First-principles data

rutile modification of GeO2, P42/mnm symmetry, under stress-free conditions
functional: r²SCAN+rVV10
remark: not checked against measurements
shortest lattice constant: 2.875 Å
middle lattice constant: 4.404 Å
longest lattice constant: 4.404 Å
volume per formula unit: 27.87 Å³
largest displacement from an ideal site: 0.00 Å

defect-pyrochlore BaTiO3, stress-free, space group Cc
functional: r²SCAN+rVV10
remark: not checked against measurements; the defect-pyrochlore cell is probably only metastable; the defect-pyrochlore cell's phonons weren't tested
shortest lattice constant: 10.403 Å
middle lattice constant: 10.403 Å
longest lattice constant: 10.407 Å
volume per formula unit: 70.39 Å³
largest displacement from an ideal site: 0.09 Å

anatase TiO2 supercell of 8 formula units with 2 Al and 1 Mo substituting for Ti, most stable of the configurations tested, unstressed, monoclinic Cm
functional: r²SCAN+rVV10
remark: not checked against measurements
shortest lattice constant: 3.738 Å
middle lattice constant: 3.751 Å
longest lattice constant: 9.442 Å
volume per formula unit: 33.09 Å³
largest displacement from an ideal site: 0.13 Å

CaHfO3 crystallized as a defect pyrochlore, unstressed P1 phase
functional: r²SCAN+rVV10
remark: not checked against measurements; the defect-pyrochlore cell is probably only metastable; the defect-pyrochlore cell is partly reconstructed; the defect-pyrochlore cell's phonons weren't tested
shortest lattice constant: 9.411 Å
middle lattice constant: 9.615 Å
longest lattice constant: 11.341 Å
volume per formula unit: 63.79 Å³
largest displacement from an ideal site: 1.80 Å

brookite cell of 8 TiO2 units with silicon on 3 of its titanium sites, one SQS supercell relaxed to zero stress, P1 symmetry
functional: r²SCAN+rVV10
remark: not checked against measurements; the brookite cell's phonons weren't tested
shortest lattice constant: 4.965 Å
middle lattice constant: 5.238 Å
longest lattice constant: 8.884 Å
volume per formula unit: 28.88 Å³
largest displacement from an ideal site: 0.21 Å

α-PbO2-type TiO2 with 2 Te substituted for Ti per 8 formula units, one quasi-random cell, stress-free, space group Pc
functional: r²SCAN+rVV10
remark: not checked against measurements; the α-PbO2-type cell's phonons weren't tested
shortest lattice constant: 4.771 Å
middle lattice constant: 4.973 Å
longest lattice constant: 5.626 Å
volume per formula unit: 33.34 Å³
largest displacement from an ideal site: 0.45 Å

SmScO3 crystallizing in the ilmenite structure type, R-3 symmetry, under stress-free conditions
functional: r²SCAN+rVV10
remark: not checked against measurements; the ilmenite-type cell's phonons weren't tested
shortest lattice constant: 5.604 Å
middle lattice constant: 5.604 Å
longest lattice constant: 14.892 Å
volume per formula unit: 67.50 Å³
largest displacement from an ideal site: 0.10 Å

CdSnO3 crystallizing in the ilmenite structure type, R-3 symmetry, under stress-free conditions
functional: r²SCAN+rVV10
remark: not checked against measurements; the ilmenite-type cell's phonons weren't tested
shortest lattice constant: 5.469 Å
middle lattice constant: 5.469 Å
longest lattice constant: 14.920 Å
volume per formula unit: 64.42 Å³
largest displacement from an ideal site: 0.07 Å

α-PbO2 phase of TiO2 with 1 Nd substituting for Ti and 1 F for O per 8-formula-unit cell, space group P1, fully optimized lattice, most stable atomic arrangement found
functional: r²SCAN+rVV10
remark: not checked against measurements; the α-PbO2-type cell is partly reconstructed; the α-PbO2-type cell's phonons weren't tested
shortest lattice constant: 4.691 Å
middle lattice constant: 4.973 Å
longest lattice constant: 5.491 Å
volume per formula unit: 31.94 Å³
largest displacement from an ideal site: 0.96 Å

α-PbO2 phase of TiO2 with 2 V substituting for Ti and 2 N for O per 8-formula-unit cell, space group P21, fully optimized lattice, most stable atomic arrangement found
functional: r²SCAN+rVV10
remark: not checked against measurements; the α-PbO2-type cell's phonons weren't tested
shortest lattice constant: 4.508 Å
middle lattice constant: 4.854 Å
longest lattice constant: 5.522 Å
volume per formula unit: 30.20 Å³
largest displacement from an ideal site: 0.13 Å

(Be, F) co-doped anatase TiO2 (1 Be_Ti + 2 F_O in 8 f.u.), space group P1, fully optimized lattice, most stable atomic arrangement found
functional: r²SCAN+rVV10
remark: not checked against measurements
shortest lattice constant: 3.742 Å
middle lattice constant: 3.819 Å
longest lattice constant: 9.453 Å
volume per formula unit: 33.77 Å³
largest displacement from an ideal site: 0.90 Å

defect-pyrochlore RbTaO3, stress-free, space group Fd-3m
functional: r²SCAN+rVV10
remark: not checked against measurements; the defect-pyrochlore cell's phonons weren't tested
shortest lattice constant: 10.666 Å
middle lattice constant: 10.666 Å
longest lattice constant: 10.666 Å
volume per formula unit: 75.85 Å³
largest displacement from an ideal site: 0.05 Å

α-PbO2-type TiO2 with 2 Sc for Ti and 2 F for O in 8 formula units, lowest arrangement found, stress-free, space group P-1
functional: r²SCAN+rVV10
remark: not checked against measurements; the α-PbO2-type cell's phonons weren't tested
shortest lattice constant: 4.611 Å
middle lattice constant: 5.002 Å
longest lattice constant: 5.506 Å
volume per formula unit: 31.73 Å³
largest displacement from an ideal site: 0.30 Å

anatase TiO2 supercell of 8 formula units with 1 Sc and 1 Sb substituting for Ti, most stable of the configurations tested, unstressed, monoclinic Cm
functional: r²SCAN+rVV10
remark: not checked against measurements
shortest lattice constant: 3.812 Å
middle lattice constant: 3.815 Å
longest lattice constant: 9.723 Å
volume per formula unit: 35.35 Å³
largest displacement from an ideal site: 0.13 Å

(W, N) co-doped anatase TiO2 (1 W_Ti + 2 N_O in 8 f.u.), most stable of the configurations tested, unstressed, monoclinic Cm
functional: r²SCAN+rVV10
remark: not checked against measurements
shortest lattice constant: 3.759 Å
middle lattice constant: 3.859 Å
longest lattice constant: 9.505 Å
volume per formula unit: 34.46 Å³
largest displacement from an ideal site: 0.28 Å

Dy-substituted anatase TiO2 with 2 Dy on the Ti sublattice and 1 vacancy on the O sublattice per 16 f.u., space group P1, fully optimized lattice, most stable atomic arrangement found
functional: r²SCAN+rVV10
remark: not checked against measurements; the anatase cell is probably only metastable
shortest lattice constant: 3.805 Å
middle lattice constant: 3.807 Å
longest lattice constant: 9.918 Å
volume per formula unit: 35.92 Å³
largest displacement from an ideal site: 0.58 Å